Computed values

Crystal; Case; Functional; d(Hf-N) of the new bond, product [Å]
β-Si3N4(10-10) with 4.5 NH2 and 4.5 NH per nm²; reaction N-H* + Hf(NMe2)4 → N-Hf(NMe2)3* + HNMe2 (first ligand exchange), 1.32 nm² cell; r²SCAN+rVV10; 2.11